{"formula": "In2Ga2BAs5", "sg": "R3m", "case": "As-site Si (next to 1 Ga and 3 In), with 5% silicon", "xc": "r²SCAN", "unit-cell edge length a [Å]": 4.003, "c-axis lattice parameter [Å]": 50.05, "average distance from the dopant site to its 4 nearest neighbors [Å]": 2.486, "change in cell volume per atom [%]": -0.414}
{"formula": "Pd5InSe", "sg": "P4/mmm", "case": "Se-site Br, site fraction 1/4", "xc": "r²SCAN", "unit-cell edge length a [Å]": 4.048, "c-axis lattice parameter [Å]": 7.170, "average distance from the dopant site to its 8 nearest neighbors [Å]": 2.659, "change in cell volume per atom [%]": 1.478}
{"formula": "wolframite-type scandium tantalate", "sg": "P2/c", "case": "Sc-site Ag, site fraction 1/4", "xc": "HSE06", "unit-cell edge length a [Å]": 4.797, "lattice parameter b [Å]": 5.711, "c-axis lattice parameter [Å]": 5.127, "average distance from the dopant site to its 6 nearest neighbors [Å]": 2.151, "change in cell volume per atom [%]": 0.752}
{"formula": "tantalum arsenide", "sg": "I41md", "case": "Ta-site Hf, site fraction 1/18", "xc": "r²SCAN", "unit-cell edge length a [Å]": 3.447, "c-axis lattice parameter [Å]": 11.76, "average distance from the dopant site to its 6 nearest neighbors [Å]": 2.652, "change in cell volume per atom [%]": 0.585}
{"formula": "ScPd2Sn", "sg": "P63/mmc", "xc": "r²SCAN", "unit-cell edge length a [Å]": 4.477, "c-axis lattice parameter [Å]": 8.545, "density ρ [g/cm³]": 8.432, "mean distance to the closest neighbouring atom [Å]": 2.736, "shortest interatomic distance [Å]": 2.689}
{"formula": "Al2AsSb", "sg": "R-3m", "xc": "PBEsol", "unit-cell edge length a [Å]": 3.773, "c-axis lattice parameter [Å]": 19.91, "density ρ [g/cm³]": 5.085, "mean distance to the closest neighbouring atom [Å]": 2.682, "shortest interatomic distance [Å]": 2.621}
{"formula": "scheelite strontium tungstate", "sg": "I41/a", "case": "W-site Sc, site fraction 1/10", "xc": "HSE06", "unit-cell edge length a [Å]": 5.458, "c-axis lattice parameter [Å]": 11.95, "average distance from the dopant site to its 4 nearest neighbors [Å]": 2.038, "change in cell volume per atom [%]": 0.043}
{"formula": "In5AlAs6", "sg": "C2", "xc": "r²SCAN", "unit-cell edge length a [Å]": 6.034, "lattice parameter b [Å]": 18.09, "c-axis lattice parameter [Å]": 6.033}
{"formula": "trigonal Se", "sg": "P3121", "xc": "rVV10", "unit-cell edge length a [Å]": 4.227, "c-axis lattice parameter [Å]": 5.188, "observed": "a = 4.366, c = 4.959 Å (hexagonal, 298 K)"}
{"formula": "Hf3InN2", "sg": "P63/mmc", "case": "In-site Ga, site fraction 1/6", "xc": "r²SCAN", "unit-cell edge length a [Å]": 3.197, "c-axis lattice parameter [Å]": 20.12, "average distance from the dopant site to its 12 nearest neighbors [Å]": 3.096, "change in cell volume per atom [%]": -0.935}
{"formula": "PdSnSe2", "sg": "R-3m", "xc": "r²SCAN", "unit-cell edge length a [Å]": 3.962, "c-axis lattice parameter [Å]": 18.85, "density ρ [g/cm³]": 7.449, "mean distance to the closest neighbouring atom [Å]": 2.729, "shortest interatomic distance [Å]": 2.680}
{"formula": "HfCu2Si2", "sg": "I4/mmm", "case": "Si-site Zn, site fraction 1/10", "xc": "r²SCAN", "unit-cell edge length a [Å]": 3.709, "c-axis lattice parameter [Å]": 10.22, "average distance from the dopant site to its 5 nearest neighbors [Å]": 2.357, "change in cell volume per atom [%]": 0.289}
{"formula": "CoPd7", "sg": "C2/m", "case": "Co-site Fe, site fraction 1/4", "xc": "r²SCAN", "unit-cell edge length a [Å]": 5.496, "lattice parameter b [Å]": 5.493, "c-axis lattice parameter [Å]": 8.219, "average distance from the dopant site to its 12 nearest neighbors [Å]": 2.714, "change in cell volume per atom [%]": 0.074}
{"formula": "Ti3Co4Al", "sg": "P4/mmm", "case": "Al-site Zn, site fraction 1/4", "xc": "r²SCAN", "unit-cell edge length a [Å]": 4.172, "c-axis lattice parameter [Å]": 5.897, "average distance from the dopant site to its 8 nearest neighbors [Å]": 2.590, "change in cell volume per atom [%]": -0.238}
{"formula": "HfZrSe2Te2", "sg": "Pm", "xc": "r²SCAN+D3(BJ)", "unit-cell edge length a [Å]": 6.709, "lattice parameter b [Å]": 3.880, "c-axis lattice parameter [Å]": 13.08, "density ρ [g/cm³]": 6.663, "mean distance to the closest neighbouring atom [Å]": 2.739, "conventional unit cell angle β [deg]": 90.11}
{"formula": "HfTi2SnS8", "sg": "P3m1", "case": "S-site P (site 6 of 8), site fraction 1/24", "xc": "r²SCAN+D3(BJ)", "unit-cell edge length a [Å]": 3.542, "c-axis lattice parameter [Å]": 23.18, "average distance from the dopant site to its 3 nearest neighbors [Å]": 2.458, "change in cell volume per atom [%]": -0.943}
{"formula": "Ca2Pt4GaSi3", "sg": "C222", "xc": "PBEsol", "unit-cell edge length a [Å]": 5.886, "lattice parameter b [Å]": 5.889, "c-axis lattice parameter [Å]": 10.05}
{"formula": "Mg3Pb5S7Se", "sg": "Cm", "case": "S-site Te (site 7 of 7), site fraction 1/21", "xc": "r²SCAN", "unit-cell edge length a [Å]": 6.981, "lattice parameter b [Å]": 4.031, "c-axis lattice parameter [Å]": 27.21, "average distance from the dopant site to its 6 nearest neighbors [Å]": 3.109, "change in cell volume per atom [%]": 1.300}
{"formula": "stannite Cu2HgGeS4", "sg": "I-42m", "case": "Ag substituting for Ge, 1 in 5", "xc": "r²SCAN", "unit-cell edge length a [Å]": 5.490, "c-axis lattice parameter [Å]": 10.65, "average distance from the dopant site to its 4 nearest neighbors [Å]": 2.452, "change in cell volume per atom [%]": 0.878}
{"formula": "AuZn5", "sg": "P-62m", "xc": "r²SCAN", "unit-cell edge length a [Å]": 4.790, "c-axis lattice parameter [Å]": 4.380, "density ρ [g/cm³]": 9.994, "mean distance to the closest neighbouring atom [Å]": 2.705, "shortest interatomic distance [Å]": 2.699}
{"formula": "LiZrPdAl", "sg": "F-43m", "case": "Zr-site Ta, site fraction 1/8", "xc": "r²SCAN", "unit-cell edge length a [Å]": 6.323, "average distance from the dopant site to its 8 nearest neighbors [Å]": 2.685, "change in cell volume per atom [%]": -0.734}
{"formula": "Mg2Cu3Ge", "sg": "P63/mmc", "case": "Mg-site Li, site fraction 1/12", "xc": "r²SCAN", "unit-cell edge length a [Å]": 5.012, "c-axis lattice parameter [Å]": 7.955, "average distance from the dopant site to its 16 nearest neighbors [Å]": 2.926, "change in cell volume per atom [%]": -0.448}
{"formula": "SrCaO2", "sg": "P4/mmm", "xc": "HSE06", "unit-cell edge length a [Å]": 3.532, "c-axis lattice parameter [Å]": 4.990, "density ρ [g/cm³]": 4.260, "mean distance to the closest neighbouring atom [Å]": 2.495, "shortest interatomic distance [Å]": 2.495}
{"formula": "Ti2BN", "sg": "Cmcm", "xc": "r²SCAN", "unit-cell edge length a [Å]": 3.136, "lattice parameter b [Å]": 17.11, "c-axis lattice parameter [Å]": 3.010}